Computed values

HSE06 run on ordered Ga0.5Al1.5NAs [Cm, #8] (remark: doubtful) finished: calculated smallest direct gap = 0.646 eV
evGW0@r²SCAN run on BaSrLaBiO6 [Cm, #8], in the unit cell of BaSrLaTaO6 finished: calculated smallest direct gap = 4.722 eV, median energy of the optical transitions = 10.38 eV
HSE06 run on Pb4Sn3S6Se [Cm, #8], under uniaxial strain of -1% in the [010] direction finished: calculated smallest direct gap = 0.413 eV, energy relative to the unstrained cell = 0.437 meV/atom, uniaxial stress, positive in tension = -0.587 GPa
LDA run on SrCd2As2 [P-3m1, #164] finished: calculated smallest direct gap = 0.276 eV